tetragonal Sn2Cu6Ba [P4/mmm] was studied in DFT-r2SCAN, where its CIELAB lightness L* equals 84, its redness (a*) equals -3, its b* equals 8 and its chroma (C*_ab) equals 9.
Within DFT-r2SCAN, tetragonal IrRu3La2Ge4 [P-4m2] is found to have a nearest-neighbour bond length d(Ru–Ge) of 2.43 Å, a nearest-neighbour bond length d(Ir–Ge) of 2.46 Å and a nearest-neighbour bond length d(La–Ru) of 3.31 Å.